Relaxed structures from a DFT study of cyclo[C(CH2)CCHCHCH] adsorbed on Si-terminated PtSi(011) (axes b < a < c) precovered with 15.8 Si per nm²

They can include metastable forms and reference structures, such as a clean host or a free molecule. Learned potentials proposed many of the starting structures, and made any amorphous part.

A slab (C6H5Pt48Si73), relaxed in rev-vdW-DF2 with the first 48 atoms held:
132
Lattice="13.2958 0 0 -5.9615 11.8844 0 0 0 27.5" pbc="T T F"
Si 6.135 1.099 6
Si 12.101 1.52 6
Si 1.321 4.07 6
Si 7.286 4.491 6
Si -3.494 7.041 6
Si 2.472 7.462 6
Si 4.988 10.012 6
Si -2.342 10.433 6
Pt 3.877 0.831 6.859
Pt 8.06 2.352 6.859
Pt -0.938 3.802 6.859
Pt 3.245 5.323 6.859
Pt 7.544 6.773 6.859
Pt -1.569 8.294 6.859
Pt 2.729 9.744 6.859
Pt 6.912 11.265 6.859
Pt 10.164 0.376 7.21
Pt 1.167 1.826 7.21
Pt 5.35 3.347 7.21
Pt 9.648 4.797 7.21
Pt 0.535 6.318 7.21
Pt 4.834 7.768 7.21
Pt -4.279 9.289 7.21
Pt 0.019 10.739 7.21
Si 7.906 0.108 8.069
Si 10.422 2.658 8.069
Si 3.091 3.079 8.069
Si 5.607 5.629 8.069
Si -1.723 6.051 8.069
Si 0.793 8.601 8.069
Si 6.758 9.022 8.069
Si -4.021 11.572 8.069
Si 4.608 0.151 9.099
Si 7.124 2.701 9.099
Si -0.206 3.122 9.099
Si 2.31 5.672 9.099
Si 8.275 6.093 9.099
Si -2.505 8.643 9.099
Si 3.461 9.065 9.099
Si 5.977 11.615 9.099
Pt 0.567 0.984 9.958
Pt 4.866 2.433 9.958
Pt 9.049 3.955 9.958
Pt 0.051 5.405 9.958
Pt 4.234 6.926 9.958
Pt 8.533 8.376 9.958
Pt -0.58 9.897 9.958
Pt 3.719 11.347 9.958
Pt 6.951 0.455 10.334
Pt 11.146 1.96 10.279
Pt 2.107 3.388 10.275
Pt 6.356 4.929 10.316
Pt -2.702 6.371 10.276
Pt 1.544 7.887 10.294
Pt -3.315 10.862 10.302
Pt 5.809 9.344 10.363
Si 4.078 4.64 11.038
Si -0.722 7.613 10.975
Si 2.91 1.276 11.11
Si -1.933 4.249 11.126
Si 1.758 10.204 11.101
Si 8.896 1.693 11.173
Si 6.572 7.211 11.173
Si 7.738 10.613 11.185
Si -0.369 1.309 12.2
Si 0.755 4.669 12.204
Si 3.314 7.223 12.234
Si 9.147 7.657 12.239
Si -1.567 10.235 12.191
Si 4.429 10.573 12.224
Si 5.633 1.768 12.275
Si 8.05 4.269 12.28
Pt 10.607 0.953 13.008
Pt -1.81 7.882 13.011
Pt 1.578 2.582 13.074
Pt 10.018 5.482 13.121
Pt 0.983 6.923 13.056
Pt -3.862 9.922 13.121
Pt 3.17 4.958 13.236
Pt 0.395 11.483 13.173
Pt 3.623 0.502 13.268
Pt -1.153 3.443 13.305
Pt 5.196 8.528 13.286
Pt 2.404 9.366 13.291
Pt 7.302 6.472 13.424
Pt 6.785 11.06 13.449
Pt 8.056 2.009 13.459
Pt 5.983 3.828 13.67
Si 0.046 9.122 14.001
Si -0.957 5.8 14.13
Si 3.825 2.779 14.189
Si 4.961 6.192 14.228
Si 7.503 8.842 14.235
Si 2.7 11.61 14.153
Si 1.365 0.455 14.346
Si 9.934 3.294 14.258
Si 5.682 0.126 15.449
Si 11.595 0.171 15.422
Si 1.109 2.839 15.597
Si 1.135 6.593 15.584
Si -3.267 9.584 15.553
Si -1.224 2.486 15.689
Si 10.292 5.677 15.709
Si 4.495 8.517 15.677
Si 2.71 4.876 15.75
Si 8.15 6.647 15.84
Si 2.139 8.771 15.761
Si -2.632 11.8 15.823
Si 6.085 2.544 15.854
Si 6.43 5.058 15.944
Si 8.413 2.195 16.076
Si -1.122 8.71 16.101
Si 9.393 0.088 16.353
Si 3.771 2.866 16.61
Si 4.524 6.325 16.64
Si 8.004 8.868 16.613
Si -0.947 6.423 16.746
Si 10.226 3.569 16.783
Si 5.899 10.092 16.806
Si 0.579 10.216 16.835
Si 2.078 1.334 17.258
C 3.61 11.082 17.971
C 4.971 10.618 18.445
C 1.173 10.598 18.631
C 2.652 10.436 18.74
H 5.615 11.441 18.812
H 0.871 11.637 18.852
H 0.645 9.942 19.338
C 4.669 9.626 19.498
C 3.316 9.529 19.653
H 5.427 9.11 20.085
H 2.795 8.881 20.36

A slab (C6H5Pt48Si73), relaxed in rev-vdW-DF2 with the first 48 atoms held:
132
Lattice="13.2958 0 0 -5.9615 11.8844 0 0 0 27.5" pbc="T T F"
Si 6.135 1.099 6
Si 12.101 1.52 6
Si 1.321 4.07 6
Si 7.286 4.491 6
Si -3.494 7.041 6
Si 2.472 7.462 6
Si 4.988 10.012 6
Si -2.342 10.433 6
Pt 3.877 0.831 6.859
Pt 8.06 2.352 6.859
Pt -0.938 3.802 6.859
Pt 3.245 5.323 6.859
Pt 7.544 6.773 6.859
Pt -1.569 8.294 6.859
Pt 2.729 9.744 6.859
Pt 6.912 11.265 6.859
Pt 10.164 0.376 7.21
Pt 1.167 1.826 7.21
Pt 5.35 3.347 7.21
Pt 9.648 4.797 7.21
Pt 0.535 6.318 7.21
Pt 4.834 7.768 7.21
Pt -4.279 9.289 7.21
Pt 0.019 10.739 7.21
Si 7.906 0.108 8.069
Si 10.422 2.658 8.069
Si 3.091 3.079 8.069
Si 5.607 5.629 8.069
Si -1.723 6.051 8.069
Si 0.793 8.601 8.069
Si 6.758 9.022 8.069
Si -4.021 11.572 8.069
Si 4.608 0.151 9.099
Si 7.124 2.701 9.099
Si -0.206 3.122 9.099
Si 2.31 5.672 9.099
Si 8.275 6.093 9.099
Si -2.505 8.643 9.099
Si 3.461 9.065 9.099
Si 5.977 11.615 9.099
Pt 0.567 0.984 9.958
Pt 4.866 2.433 9.958
Pt 9.049 3.955 9.958
Pt 0.051 5.405 9.958
Pt 4.234 6.926 9.958
Pt 8.533 8.376 9.958
Pt -0.58 9.897 9.958
Pt 3.719 11.347 9.958
Pt 6.958 0.433 10.291
Pt 11.138 1.951 10.307
Pt 2.104 3.401 10.265
Pt 6.349 4.928 10.315
Pt -2.699 6.378 10.286
Pt 5.811 9.368 10.282
Pt -3.273 10.89 10.257
Pt 1.512 7.918 10.358
Si 2.897 1.292 11.102
Si 8.882 1.681 11.129
Si -1.933 4.259 11.093
Si 4.074 4.638 11.052
Si 6.587 7.212 11.115
Si -0.754 7.641 11.146
Si 1.801 10.198 11.217
Si 7.764 10.599 11.155
Si -0.421 1.225 12.155
Si 0.757 4.773 12.227
Si 3.222 7.203 12.206
Si 9.288 7.589 12.214
Si -1.517 10.188 12.215
Si 5.57 1.738 12.282
Si 8.006 4.202 12.265
Si 4.46 10.614 12.263
Pt -3.862 9.883 12.909
Pt 1.482 2.525 13.007
Pt 5.259 8.346 12.972
Pt 0.445 11.434 13.037
Pt 10.685 1.052 13.132
Pt -1.143 3.549 13.247
Pt 3.085 4.918 13.223
Pt 10.034 5.471 13.15
Pt 1.003 7.026 13.247
Pt 3.549 0.456 13.268
Pt 7.302 6.327 13.335
Pt 7.965 1.96 13.373
Pt -1.737 8.002 13.371
Pt 6.72 10.842 13.424
Pt 2.614 9.421 13.505
Pt 5.853 3.738 13.785
Si 4.954 6.115 14.137
Si 7.686 8.691 14.07
Si 1.127 0.416 14.25
Si 9.82 3.237 14.198
Si -0.989 5.817 14.245
Si 0.246 9.264 14.226
Si 3.646 2.745 14.256
Si 2.885 11.732 14.297
Si 5.352 0.037 15.239
Si 0.513 2.865 15.341
Si 4.189 8.521 15.326
Si 11.602 1.933 15.402
Si -2.957 11.47 15.552
Si 2.599 4.919 15.737
Si 10.086 5.407 15.738
Si 5.973 10.033 15.674
Si 7.962 6.41 15.773
Si 1.031 6.679 15.758
Si 5.761 2.409 15.91
Si -1.761 8.245 15.872
Si 8.074 1.906 16.065
Si 6.177 4.947 16.051
Si 2.132 9.361 16.272
Si 4.352 6.434 16.514
Si 7.693 8.608 16.485
Si -0.144 9.926 16.547
Si 1.718 1.242 16.666
Si 3.472 2.861 16.712
Si 9.965 3.23 16.682
Si -3.504 9.555 16.745
Si 2.997 11.667 16.706
Si 11.347 0.091 16.826
Si -1.119 6.125 16.772
C 0.707 0.317 17.938
C 12.569 0.55 18.336
C -3.502 10.356 18.513
H 12.281 1.585 18.584
H -2.643 11.042 18.584
C -4.817 11.062 18.623
H -3.399 9.59 19.296
C 6.318 11.392 19.338
C 7.4 10.566 19.448
H 5.369 11.298 19.866
H 7.47 9.676 20.074

A slab (C6H5Pt48Si73), relaxed in rev-vdW-DF2 with the first 48 atoms held:
132
Lattice="13.2958 0 0 -5.9615 11.8844 0 0 0 27.5" pbc="T T F"
Si 6.135 1.099 6
Si 12.101 1.52 6
Si 1.321 4.07 6
Si 7.286 4.491 6
Si -3.494 7.041 6
Si 2.472 7.462 6
Si 4.988 10.012 6
Si -2.342 10.433 6
Pt 3.877 0.831 6.859
Pt 8.06 2.352 6.859
Pt -0.938 3.802 6.859
Pt 3.245 5.323 6.859
Pt 7.544 6.773 6.859
Pt -1.569 8.294 6.859
Pt 2.729 9.744 6.859
Pt 6.912 11.265 6.859
Pt 10.164 0.376 7.21
Pt 1.167 1.826 7.21
Pt 5.35 3.347 7.21
Pt 9.648 4.797 7.21
Pt 0.535 6.318 7.21
Pt 4.834 7.768 7.21
Pt -4.279 9.289 7.21
Pt 0.019 10.739 7.21
Si 7.906 0.108 8.069
Si 10.422 2.658 8.069
Si 3.091 3.079 8.069
Si 5.607 5.629 8.069
Si -1.723 6.051 8.069
Si 0.793 8.601 8.069
Si 6.758 9.022 8.069
Si -4.021 11.572 8.069
Si 4.608 0.151 9.099
Si 7.124 2.701 9.099
Si -0.206 3.122 9.099
Si 2.31 5.672 9.099
Si 8.275 6.093 9.099
Si -2.505 8.643 9.099
Si 3.461 9.065 9.099
Si 5.977 11.615 9.099
Pt 0.567 0.984 9.958
Pt 4.866 2.433 9.958
Pt 9.049 3.955 9.958
Pt 0.051 5.405 9.958
Pt 4.234 6.926 9.958
Pt 8.533 8.376 9.958
Pt -0.58 9.897 9.958
Pt 3.719 11.347 9.958
Pt -2.696 6.385 10.244
Pt 6.949 0.439 10.283
Pt 11.162 1.957 10.31
Pt 2.107 3.404 10.287
Pt 6.323 4.91 10.345
Pt 1.522 7.893 10.335
Pt 5.81 9.337 10.325
Pt -3.308 10.855 10.291
Si 2.9 1.287 11.101
Si 8.896 1.696 11.081
Si -1.933 4.267 11.131
Si 4.056 4.661 11.105
Si -0.734 7.611 11.088
Si 1.767 10.193 11.111
Si 7.732 10.608 11.118
Si 6.575 7.197 11.167
Si -0.381 1.314 12.234
Si 8.038 4.267 12.237
Si 3.273 7.193 12.232
Si 9.284 7.647 12.206
Si -1.55 10.219 12.175
Si 4.402 10.577 12.205
Si 5.554 1.801 12.27
Si 0.71 4.698 12.279
Pt 10.023 5.435 13.015
Pt 0.376 11.439 13.033
Pt 10.595 0.999 13.062
Pt 1.544 2.621 13.146
Pt 5.216 8.413 13.137
Pt -3.817 9.963 13.092
Pt 0.934 6.903 13.24
Pt -1.755 7.965 13.232
Pt 3.621 0.524 13.269
Pt 7.88 1.951 13.262
Pt 3.116 5.02 13.306
Pt 2.487 9.347 13.279
Pt 6.691 10.909 13.317
Pt -1.234 3.465 13.356
Pt 7.424 6.543 13.4
Pt 5.939 4.015 13.454
Si 1.315 0.282 14.124
Si 3.824 2.811 14.131
Si 2.727 11.66 14.146
Si 9.738 3.212 14.175
Si -1.126 5.78 14.242
Si 7.631 8.818 14.201
Si 0.182 9.264 14.161
Si 5.097 6.164 14.265
Si -0.182 11.796 15.438
Si 11.083 0.496 15.491
Si 4.397 8.666 15.52
Si -1.045 2.556 15.636
Si -3.417 9.813 15.595
Si 7.437 1.577 15.741
Si 1.202 2.025 15.688
Si 1.179 6.487 15.724
Si 8.274 6.726 15.701
Si 3.473 0.063 15.835
Si -1.561 8.417 15.8
Si 2.067 8.704 15.815
Si 6.142 10.229 15.799
Si 6.237 3.602 15.936
Si 3.017 5.088 15.853
Si 3.982 3.031 16.448
Si 10.265 3.322 16.531
Si 3.009 11.758 16.526
Si -1.067 6.272 16.58
Si 4.65 6.608 16.606
Si 7.998 8.955 16.717
Si 0.186 9.831 16.672
Si 6.725 5.644 17.03
Si 9.955 5.592 16.99
Si 2.616 1.467 17.537
C 9.822 2.776 18.332
H 9.465 1.74 18.424
C 8.846 5.118 18.436
C 8.824 3.772 18.813
C 7.525 5.689 18.831
H 10.785 2.846 18.87
H 7.444 6.73 19.172
C 7.612 3.487 19.534
C 6.845 4.622 19.585
H 7.343 2.507 19.929
H 5.866 4.731 20.05
